Calculated properties

| formula | system | functional | shortest non-bonded adsorbate B to surface N distance [angstrom] | largest Δr(B–F) upon adsorption [angstrom] |
|---|---|---|---|---|
| BF3 adsorbed on a free-standing hexagonal BN monolayer | coverage 0.74 × 10¹⁴ cm⁻², molecular state | r2SCAN+rVV10 | 2.84 | 0.003 |